When Ti-site-substituted SrTiO3 in the perovskite structure (1 Zr per 4 f.u.) ((001) film at -1% biaxial strain, space group P1) is calculated with r2SCAN+rVV10 (remark: not checked against measurements; for one orientation of the dopants), the strain energy with respect to the stress-free structure is 1.4 meV per formula unit and the ½(σ11 + σ22) in the film plane (positive when tensile) is -1.0 GPa.
We ran r2SCAN+rVV10 on SrTiO3 perovskite ((001) film clamped to the lattice of CaRuO3, space group I4cm) (remark: not checked against measurements) and found that its strain energy with respect to the stress-free structure is 43.6 meV per formula unit, its ½(σ11 + σ22) in the film plane (positive when tensile) is -6.2 GPa and its in-plane biaxial strain (tensile positive) is -2.08 %.
When BaSnO3 perovskite ((001) film at -1% biaxial strain, space group I4/mcm) is calculated with DFT-LDA (remark: not checked against measurements; functionals give different space groups), the strain energy with respect to the stress-free structure is 12.3 meV per formula unit and the ½(σ11 + σ22) in the film plane (positive when tensile) is -3.1 GPa.
When the anatase phase of TiO2 ((001) film clamped to the lattice of LaNiO3, space group I41/amd) is calculated with DFT-LDA (remark: not checked against measurements), the strain energy with respect to the stress-free structure is 1.2 meV per formula unit, the ½(σ11 + σ22) in the film plane (positive when tensile) is 1.3 GPa and the in-plane biaxial strain (tensile positive) is 0.44 %.
When TiO2 (rutile) ((100) film at -0.5% biaxial strain, space group Pnnm) is calculated with r2SCAN+rVV10 (remark: not checked against measurements), the strain energy with respect to the stress-free structure is 1.6 meV per formula unit and the ½(σ11 + σ22) in the film plane (positive when tensile) is -1.7 GPa.
We ran r2SCAN+rVV10 on perovskite SrTiO3 with 1 Hf for Ti in 4 formula units ((001) film at +2% biaxial strain, space group P1) (remark: not checked against measurements; for one orientation of the dopants) and found that its strain energy with respect to the stress-free structure is 48.6 meV per formula unit and its ½(σ11 + σ22) in the film plane (positive when tensile) is 4.7 GPa.
We ran GGA-PBEsol on a rutile TiO2 supercell (8 formula units) with 1 Zr substituting for Ti ((001) film at +2% biaxial strain, space group P1) (remark: not checked against measurements) and found that its strain energy with respect to the stress-free structure is 23.5 meV per formula unit and its ½(σ11 + σ22) in the film plane (positive when tensile) is 5.4 GPa.
When Ruddlesden-Popper Ba3Zr2O7 ((001) film at 0% biaxial strain, space group I4/mmm) is calculated with r2SCAN+rVV10 (remark: not checked against measurements; functionals give different space groups), the strain energy with respect to the stress-free structure is 0.2 meV per formula unit and the ½(σ11 + σ22) in the film plane (positive when tensile) is 0.0 GPa.
When SrTiO3 perovskite ((110) film at +1% biaxial strain, space group Cc) is calculated with GGA-PBEsol (remark: not checked against measurements), the strain energy with respect to the stress-free structure is 10.1 meV per formula unit and the ½(σ11 + σ22) in the film plane (positive when tensile) is 2.9 GPa.
We ran GGA-PBEsol on Sr-site-substituted SrTiO3 in the perovskite structure (4 Ba per 8 f.u.) (one quasi-random cell, (001) film at +2% biaxial strain, space group Ama2) (remark: not checked against measurements; for one orientation of the dopants) and found that its strain energy with respect to the stress-free structure is 24.7 meV per formula unit and its ½(σ11 + σ22) in the film plane (positive when tensile) is 3.2 GPa.
When a rutile TiO2 supercell (8 formula units) with 1 Sn substituting for Ti ((101) film clamped to the lattice of RuO2, space group P-1) is calculated with DFT-LDA (remark: not checked against measurements; for one orientation of the dopants), the strain energy with respect to the stress-free structure is 30.6 meV per formula unit, the ½(σ11 + σ22) in the film plane (positive when tensile) is -7.8 GPa, the strain applied to the film plane via the basal-plane lattice parameter (tension positive) is -3.22 % and the in-plane strain imposed via lattice parameter c (positive = tensile) is 4.21 %.
When rutile TiO2 with 1 Hf for Ti in 8 formula units ((110) film clamped to the lattice of RuO2, space group P1) is calculated with DFT-LDA (remark: not checked against measurements; for one orientation of the dopants), the strain energy with respect to the stress-free structure is 80.2 meV per formula unit, the ½(σ11 + σ22) in the film plane (positive when tensile) is 1.0 GPa, the strain applied to the film plane via the basal-plane lattice parameter (tension positive) is -3.41 % and the in-plane strain imposed via lattice parameter c (positive = tensile) is 4.12 %.
We ran DFT-LDA on a rutile cell of 8 TiO2 formula units with 2 Ti replaced with Al and 1 O atom removed (lowest arrangement found, (101) film at +2% biaxial strain, space group P1) (remark: not checked against measurements) and found that its strain energy with respect to the stress-free structure is 24.2 meV per formula unit and its ½(σ11 + σ22) in the film plane (positive when tensile) is 6.2 GPa.
We ran GGA-PBEsol on rutile TiO2 with 2 Al for Ti and 1 O vacancy in 16 formula units (lowest arrangement found, (100) film at 0% biaxial strain, space group Cm) (remark: not checked against measurements; functionals give different space groups) and found that its strain energy with respect to the stress-free structure is 0.0 meV per formula unit and its ½(σ11 + σ22) in the film plane (positive when tensile) is 0.0 GPa.
We ran GGA-PBEsol on rock-salt MgO with 2 Be for Mg in 16 formula units (one quasi-random cell, (001) film at +2% biaxial strain, space group P1) (remark: not checked against measurements) and found that its strain energy with respect to the stress-free structure is 10.7 meV per formula unit and its ½(σ11 + σ22) in the film plane (positive when tensile) is 4.5 GPa.
When perovskite SrTiO3 with 1 La for Sr and 1 Al for Ti in 4 formula units (lowest arrangement found, (110) film clamped to the lattice of SrRuO3, space group P1) is calculated with r2SCAN+rVV10 (remark: not checked against measurements; for one orientation of the dopants; its symmetry isn't settled), the strain energy with respect to the stress-free structure is 15.3 meV per formula unit, the ½(σ11 + σ22) in the film plane (positive when tensile) is 3.8 GPa and the in-plane biaxial strain (tensile positive) is 1.15 %.